At the r2SCAN meta-GGA level, KInP2S7 in C2 (at 2 GPa) shows a maximum first-shell bond length around potassium of 3.470 angstrom and a relative change in volume ΔV/V_0 of -8.370 %.
At the DFT (PBEsol) level, KNaTa2O6 in Amm2 shows a maximum first-shell bond length around potassium of 2.836 angstrom.